1. CuAl5Se8 (No. 111), temperature: 300 K: DFT (r2SCAN) median phonon MFP for thermal transport 100 nm, thermal-conductivity-weighted median phonon group velocity 2.2 km/s, median τph (heat carriers) 43 ps
2. BiHfIrO6 (P-31c), at 300 K: DFT (r2SCAN) median phonon MFP for thermal transport 14 nm, thermal-conductivity-weighted median phonon group velocity 2.0 km/s, median τph (heat carriers) 6.9 ps
3. ZnIn2TeS3 (No. 10), temperature: 600 K: r2SCAN+rVV10 median phonon MFP for thermal transport 32 nm, thermal-conductivity-weighted median phonon group velocity 1.8 km/s, median τph (heat carriers) 17 ps
4. BiRuSe (No. 14), temperature: 300 K: DFT (r2SCAN) median phonon MFP for thermal transport 120 nm, thermal-conductivity-weighted median phonon group velocity 2.4 km/s, median τph (heat carriers) 43 ps